HSE06 predicts that the Ti-S pair (Ti_Hf–S_O) in baddeleyite-type hafnium oxide (charge -1, spin 1/2, on the O site with 3 Hf at a mean 2.08 Å, about C1 symmetry) has a net spin on all the Hf atoms of 0.02 electrons, a net spin on all the O atoms of 0.08 electrons, a net spin on all the S atoms of 0.01 electrons and a net spin on all the Ti atoms of 0.89 electrons.

HSE06 gives the Y-Mg pair (Y_Hf–Mg_Hf) in ordered Hf₀.₅Zr₀.₅O₂ in Pc, No. 7 (polar orthorhombic phase, Hf and Zr in alternate (001) planes, charge 0, spin 1/2, about C1 symmetry) (remark: a lower, rearranged state exists) a net spin on all the Hf atoms of -0.01 electrons, a net spin on all the Mg atoms of 0.00 electrons, a net spin on all the O atoms of 1.03 electrons, a net spin on all the Y atoms of 0.00 electrons and a net spin on all the Zr atoms of -0.03 electrons.